DFT-HSE06 predicts that zinc-blende SiGe has a calculated bandgap energy of 1.19 eV. Experimentally, Si0.5Ge0.5 (alloy, amorphous) has an optical gap of 1.43 eV (film, hydrogenated a-Si,Ge:H, about 50 at.% Ge, magnetron sputtered, Tauc plot).